La3SnO (Pm-3m) by DFT (r2SCAN) => energy of formation -1.7 eV per atom
RhPt5 (C2/m) by PET-MAD-S 1.6 (machine-learned potential) => energy of formation 0.0 eV per atom
CaV2O6 (C2/m) by DFT (r2SCAN) => energy of formation -2.8 eV per atom [experimental value: formation enthalpy = -2330 kJ/mol (298 K)]
In2GaAlN4 (R3m) by DFT (r2SCAN) => energy of formation -0.5 eV per atom
In5GaSb6 (C222) by PET-MAD-S 1.6 (machine-learned potential) => energy of formation -0.2 eV per atom
Pb4ZnSSe4 (R3m) by SCAN+rVV10 (remark: doubtful: it includes the strain energy of another functional's geometry) => energy of formation -0.4 eV per atom
Hf2WS3Se3 (P3m1) by rVV10 => energy of formation -1.0 eV per atom
MoPtNi2 (Pmm2) by SevenNet-0 (machine-learned potential) => energy of formation -0.2 eV per atom
GeSi5C6 (Pmm2) by r²SCAN+rVV10 (remark: doubtful: it includes the strain energy of another functional's geometry) => energy of formation -0.2 eV per atom
V2PdN (R3m) by RPA@r²SCAN => energy of formation -0.7 eV per atom
Tl2SCl6 (Fm-3m) by DFT (PBEsol) => energy of formation -0.6 eV per atom
YIn5O9 (Cm) by DFT (LDA) (remark: doubtful: it includes the strain energy of another functional's geometry) => energy of formation -2.2 eV per atom
Sc2TiPtN (P4/mmm) by DFT (LDA) (remark: doubtful: it includes the strain energy of another functional's geometry) => energy of formation -1.5 eV per atom
Ir2MnAl (P4/mmm) by hybrid DFT (HSE06) => energy of formation -0.8 eV per atom
M-type LuTaO4 (C2/c) by r²SCAN+rVV10 => energy of formation -3.6 eV per atom
Ca2AuPd (P4/mmm) by r²SCAN+SOC => energy of formation -0.7 eV per atom
V6RhCo (Pm-3) by DFT (PBEsol) => energy of formation -0.3 eV per atom
ScAgS2 (C2) by DFT (r2SCAN) => energy of formation -1.4 eV per atom
CsTlTe (P3m1) by DFT (r2SCAN) => energy of formation -0.8 eV per atom
Hg6S3SeTe2 (P3m1) by DFT (LDA) (remark: doubtful: it includes the strain energy of another functional's geometry) => energy of formation -0.2 eV per atom
Ag2ZnSiSTe3 (Cm) by optB88-vdW => energy of formation -0.2 eV per atom
CuAgAl2Te4 (I-4) by mBEEF => energy of formation -0.5 eV per atom
Y2ZnIn (P4/mmm) by DFT (r2SCAN) => energy of formation -0.5 eV per atom
Mg2Zn2S2SeTe (Pm) by DFT (r2SCAN) => energy of formation -1.1 eV per atom
Ti2Pt2GeSn (R3m) by r²SCAN+D3(BJ)-ATM => energy of formation -0.9 eV per atom
Ga2Al4PNAs4 (Cm) by DFT (LDA) (remark: doubtful: it includes the strain energy of another functional's geometry) => energy of formation -0.5 eV per atom
Hf2ZrSnS8 (C2/m) by rev-vdW-DF2 (remark: doubtful: it includes the strain energy of another functional's geometry) => energy of formation -1.4 eV per atom
Y3Au2Si (P4/mmm) by rev-vdW-DF2 (remark: doubtful: it includes the strain energy of another functional's geometry) => energy of formation -0.8 eV per atom
La3Fe6Si2Ge (C2/m) by PET-OMat-S (machine-learned potential) => energy of formation -0.3 eV per atom
CaPbSeO6 (P312) by DFT (r2SCAN) => energy of formation -1.4 eV per atom
MgSn2S3 (Immm) by DFT (LDA) (remark: doubtful: it includes the strain energy of another functional's geometry) => energy of formation -0.8 eV per atom
HfTiGa2Sb2 (Imma) by OFR2 => energy of formation -0.3 eV per atom